{"compound": "unmodified copper (111)", "system": "ordered monolayer of the carboxylic acid C19H38O2 (R-COOH → RCOO* + ½ H2, R = octadecyl), molecular coverage 4.55 nm⁻², 1 per periodic cell", "method": "rev-vdW-DF2", "remark": "this kind of calculation missed its lab check; such tilts were far too large", "polar angle of the tail axis measured from the substrate normal [degrees]": 40}